Ti2ScHfP2 in #99 was studied in HSE06, where its density of states within about 0.4 eV of the Fermi energy equals 0.408 states/eV per atom, its highest Γ-point phonon frequency of the simulation cell equals 409.1 cm^-1 and its ΔE_mix vs. P4/nmm ScTiP and P4/nmm HfTiP equals -6.802 meV/atom.
Sn2Eu in #164 was studied in vdW-DF-cx+U, where its density of states within about 0.4 eV of the Fermi energy equals 0.197 states/eV per atom, its DOS spin polarization near EF equals 17.72 % and its highest spin moment of any atom equals 6.751 μB.
Within MS-B86bl, NbSi5C6 in #156 is found to have a density of states within about 0.4 eV of the Fermi energy of 0.188 states/eV per atom.
RuMo in #59 was studied in optB88-vdW, where its density of states within about 0.4 eV of the Fermi energy equals 1.004 states/eV per atom.
Within r2SCAN, Pd3CoSi8 in #65 (on the lattice of CoNi3Si8) is found to have a density of states within about 0.4 eV of the Fermi energy of 0.107 states/eV per atom.
Within OFR2, Al2GaInSbAs3 in #8 is found to have a density of states within about 0.4 eV of the Fermi energy of 0.415 states/eV per atom.
In5GaS8 in I-4 (-2% uniaxial strain along [110]) was studied in r2SCAN+D3(BJ)-ATM, where its density of states within about 0.4 eV of the Fermi energy equals 0.205 states/eV per atom, its strain energy equals -0.825 meV/atom and its stress along the uniaxial loading direction (positive for tension) equals 0.025 GPa.
Within vdW-DF2, CoNi2Si3P6 in C2 is found to have a density of states within about 0.4 eV of the Fermi energy of 0.526 states/eV per atom and a ΔE_mix vs. P-4m2 NiSiP2 and P-4m2 CoSiP2 of 0.886 meV/atom.
Within HSE06, Nb5ZrN6 in #187 is found to have a density of states within about 0.4 eV of the Fermi energy of 0.174 states/eV per atom.
Within LDA, Au5Nb in #10 is found to have a density of states within about 0.4 eV of the Fermi energy of 0.771 states/eV per atom.
tungsten trisulfide in #74 was studied in SCAN+rVV10, where its density of states within about 0.4 eV of the Fermi energy equals 0.492 states/eV per atom.
Pt4S3Se5 in P3m1 was studied in rVV10, where its density of states within about 0.4 eV of the Fermi energy equals 0.258 states/eV per atom, its Voigt–Reuss–Hill shear modulus equals 32.69 GPa, its Young's modulus E in the Hill approximation equals 81.43 GPa, its C11 equals 169.9 GPa, its C12 equals 54.68 GPa and its C13 equals 33.63 GPa.